DFT results

Sc2AsTe (P6_3/mmc) was studied in DFT (r2SCAN), where its number of electrons in occupied 5s states per Te atom equals 1.7, its centroid of the occupied Te 5s PDOS (EF = 0) equals -12.28 eV, its number of electrons in occupied 5p states per Te atom equals 4.7 and its centroid of the occupied Te 5p PDOS (EF = 0) equals -3.91 eV.
Within DFT (r2SCAN), In2Mg3Ba (C2/m) is found to have a number of electrons in occupied 5p states per Ba atom of 6.0, a centroid of the occupied Ba 5p PDOS (EF = 0) of -13.86 eV, a number of electrons in occupied 5s states per In atom of 1.6, a centroid of the occupied In 5s PDOS (EF = 0) of -5.42 eV, a number of electrons in occupied 5p states per In atom of 3.5 and a centroid of the occupied In 5p PDOS (EF = 0) of -1.59 eV.
ScAuBaS3 (P2_1/m) was studied in DFT (r2SCAN), where its number of electrons in occupied 5p states per Ba atom equals 6.0, its occupied Ba 5p band center relative to the valence band maximum equals -13.27 eV, its number of electrons in occupied 5d states per Au atom equals 9.6, its occupied Au 5d band center relative to the valence band maximum equals -4.24 eV, its number of electrons in occupied 3d states per Sc atom equals 1.6 and its number of electrons in occupied 3p states per S atom equals 5.0.
Within DFT (r2SCAN), AuPd6Mn (P4/mmm) is found to have a number of electrons in occupied 3d states per Mn atom of 5.4, a centroid of the occupied Mn 3d PDOS (EF = 0) of -2.85 eV, a number of electrons in occupied 4d states per Pd atom of 9.3, a centroid of the occupied Pd 4d PDOS (EF = 0) of -2.49 eV, a number of electrons in occupied 5d states per Au atom of 9.7 and a centroid of the occupied Au 5d PDOS (EF = 0) of -4.08 eV.
Within DFT (r2SCAN), PdTi3Te6 (R-3) is found to have a number of electrons in occupied 4d states per Pd atom of 9.3, a centroid of the occupied Pd 4d PDOS (EF = 0) of -3.10 eV, a number of electrons in occupied 3d states per Ti atom of 2.9, a centroid of the occupied Ti 3d PDOS (EF = 0) of -2.37 eV, a number of electrons in occupied 5s states per Te atom of 1.8 and a centroid of the occupied Te 5s PDOS (EF = 0) of -11.64 eV.
Within DFT (r2SCAN), KMnSe2O8 (P-1) is found to have a number of electrons in occupied 2p states per O atom of 4.9 and an occupied O 2p band center relative to the valence band maximum of -3.51 eV.
Th2AcGeN5 (I4/mcm) was studied in DFT (r2SCAN), where its number of electrons in occupied 6d states per Ac atom equals 1.2, its occupied Ac 6d band center relative to the valence band maximum equals -2.49 eV, its number of electrons in occupied 5f states per Ac atom equals 0.4, its occupied Ac 5f band center relative to the valence band maximum equals -2.05 eV, its number of electrons in occupied 6d states per Th atom equals 1.7 and its occupied Th 6d band center relative to the valence band maximum equals -2.84 eV.
Sn3GeO5 (P2_1) was studied in DFT (r2SCAN), where its number of electrons in occupied 4p states per Ge atom equals 1.0, its occupied Ge 4p band center relative to the valence band maximum equals -5.88 eV, its number of electrons in occupied 2p states per O atom equals 5.0 and its occupied O 2p band center relative to the valence band maximum equals -4.44 eV.
Within DFT (r2SCAN), BaRhSn2Ge (I4mm) is found to have a number of electrons in occupied 5p states per Sn atom of 2.7, a centroid of the occupied Sn 5p PDOS (EF = 0) of -2.79 eV, a number of electrons in occupied 4s states per Ge atom of 1.6, a centroid of the occupied Ge 4s PDOS (EF = 0) of -8.15 eV, a number of electrons in occupied 4p states per Ge atom of 2.9 and a centroid of the occupied Ge 4p PDOS (EF = 0) of -2.55 eV.
Within DFT (r2SCAN), Ir12Mg2Si7 (P-6) is found to have a number of electrons in occupied 5d states per Ir atom of 8.1, a centroid of the occupied Ir 5d PDOS (EF = 0) of -3.45 eV, a number of electrons in occupied 3p states per Si atom of 2.9 and a centroid of the occupied Si 3p PDOS (EF = 0) of -5.03 eV.
Within r2SCAN+rVV10, C20H20AgF6N4Sb (I-4) is found to have a number of electrons in occupied 4d states per Ag atom of 9.9, an occupied Ag 4d band center relative to the valence band maximum of -1.42 eV, a number of electrons in occupied 5s states per Sb atom of 0.6, an occupied Sb 5s band center relative to the valence band maximum of -10.14 eV, a number of electrons in occupied 5p states per Sb atom of 0.8 and an occupied Sb 5p band center relative to the valence band maximum of -7.00 eV.
Within DFT (r2SCAN), KYB4H16 (Cmcm) is found to have a number of electrons in occupied 3p states per K atom of 6.0, an occupied K 3p band center relative to the valence band maximum of -10.89 eV, a number of electrons in occupied 4d states per Y atom of 1.6, an occupied Y 4d band center relative to the valence band maximum of -1.77 eV, a number of electrons in occupied 2p states per B atom of 2.7 and an occupied B 2p band center relative to the valence band maximum of -0.81 eV.
Ni2HfLaSi2 (P-3m1) was studied in DFT (r2SCAN), where its number of electrons in occupied 5d states per La atom equals 2.2, its centroid of the occupied La 5d PDOS (EF = 0) equals -2.28 eV, its number of electrons in occupied 4f states per La atom equals 0.2, its centroid of the occupied La 4f PDOS (EF = 0) equals -1.71 eV, its number of electrons in occupied 5d states per Hf atom equals 3.2 and its centroid of the occupied Hf 5d PDOS (EF = 0) equals -3.34 eV.
Within DFT (r2SCAN), GaCoVLi (F-43m) is found to have a number of electrons in occupied 4p states per Ga atom of 2.9 and an occupied Ga 4p band center relative to the valence band maximum of -2.70 eV.
Ga2Sc4O (I4/mmm) was studied in DFT (r2SCAN), where its number of electrons in occupied 3d states per Sc atom equals 1.7, its centroid of the occupied Sc 3d PDOS (EF = 0) equals -2.20 eV, its number of electrons in occupied 4s states per Ga atom equals 1.3, its centroid of the occupied Ga 4s PDOS (EF = 0) equals -6.44 eV, its number of electrons in occupied 4p states per Ga atom equals 2.8 and its centroid of the occupied Ga 4p PDOS (EF = 0) equals -1.77 eV.
PbFeGe3O7(OH)2·H2O (P2_1/m) was studied in r2SCAN+U, where its number of electrons in occupied 4s states per Ge atom equals 0.6, its occupied Ge 4s band center relative to the valence band maximum equals -9.18 eV, its number of electrons in occupied 4p states per Ge atom equals 1.0, its occupied Ge 4p band center relative to the valence band maximum equals -6.11 eV, its number of electrons in occupied 2p states per O atom equals 5.0 and its occupied O 2p band center relative to the valence band maximum equals -4.46 eV.